First-principles data

Interstitial O in hexagonal La2O3 (P-3m1) (net spin 1 μB at charge +1 and 0 μB at charge 0) was studied in HISS (remark: one charge is never the lowest (negative U); the host also self-traps holes; such values missed their lab check), where its vertical photoionization energy for hole emission from charge state +1 equals 2.35 eV.

Within RPBE on r²SCAN geometries, vacancy-mediated Fe diffusion in titanium carbide (Fm-3m, #225) (substitutional on the Ti site, paired with V_Ti) is found to have a Fe magnetic moment at the saddle point of 1.45 μ_B.

the aqueous cleavage of the Zn-O bond of Zn(OH)(H2O)2-OGa(OH)2(H2O) (a cluster model of an oxide of In, Ga, Zn or Sn, such as IGZO or ITO) by HF (3 further explicit waters, etchant at 1 mol/L, a path on which the metal first binds the new group) was studied in ωB97M-V/C-PCM//B3LYP-D4 (remark: this method missed its lab check; includes the metal's uptake of water; the metal may hold too few waters; forms with a further bridge, which can be much lower, were left out), where its ΔG of the reactant complex vs. separated reactants (25 °C) equals -52.1 kJ mol⁻¹, its Gibbs free energy of the first transition state (Zn-F bond formation) relative to the separated reactants at 25 °C equals -26.9 kJ mol⁻¹, its Gibbs free energy of the intermediate (bond intact, new non-water ligand on the metal) relative to the separated reactants at 25 °C equals -47.9 kJ mol⁻¹ and its G(product complex) − G(separated reactants) at 25 °C equals -40.6 kJ mol⁻¹.

Within DD-RSH-CAM, Au at the Al position in ordered Ga0.125Al0.875N (Cm, #8) (ordered alloy, Wyckoff position 2a, coordinated by 4 N at an average distance of 1.90 Å) is found to have a nearest-neighbour distance d_NN of Au (neighbour: N), charge +4 of 2.04 Å, an Au displacement from the ideal lattice site, charge state +4 of 0.65 Å, a nearest-neighbour distance d_NN of Au (neighbour: N), charge +1 of 2.13 Å, an Au displacement from the ideal lattice site, charge state +1 of 0.02 Å, a nearest-neighbour distance d_NN of Au (neighbour: N), charge 0 of 2.13 Å and an Au displacement from the ideal lattice site, charge state 0 of 0.10 Å.